DFT results

crystal & theory & remark & result \\
\hline
sulfur diffusion along the Σ9 (114)[1-10] symmetric tilt grain boundary in bcc Mo & RPBE & the same calculation in r2SCAN missed its lab check; may depend on the cell's width & activation energy for diffusion along [22-1] (including any defect formation energy) 2.93 eV; change in diffusion activation energy from bulk to boundary (direction of lowest activation energy) -1.54 eV; lowest grain-boundary diffusion activation energy relative to bulk, including the segregation energy -4.09 eV \\
intergranular diffusion of C along the Σ5 (210)[001] symmetrical tilt boundary in fcc Ir & RPBE & the same calculation in r2SCAN missed its lab check & activation energy for diffusion along [001] (including any defect formation energy) 0.79 eV; activation energy for diffusion along [1-20] (including any defect formation energy) 1.32 eV; change in diffusion activation energy from bulk to boundary (direction of lowest activation energy) -0.69 eV; lowest grain-boundary diffusion activation energy relative to bulk, including the segregation energy -2.22 eV \\